Calculated properties

Be₂CoH₅ (I4, No. 79) by DFT-r2SCAN -> formation energy per atom 0.1 eV per atom
ordered ZnTe₀.₅Se₀.₅ (I4̄2d, No. 122) by r²SCAN+rVV10 -> net spin moment 0.0 Bohr magnetons per atom